Calculated properties

oxygen interstitial close to the amorphous ZrO₂/amorphous Al₂O₃ interface, amorphous Al₂O₃ side of interface 1, depth 1.5 Å, bound to 1 Al and 3 Zr in the +2 charge state, 3 Al and 1 Zr in the -2 state by r²SCAN (remark: one site in one model; one charge is only metastable; the glass itself may hold the carrier; includes a wider rearrangement of the stack; not converged with the cell's size; the same calculation in HSE06 missed its lab check) → thermodynamic charge-state transition energy (-1/-2) measured from the valence band top of amorphous ZrO₂ 0.08 eV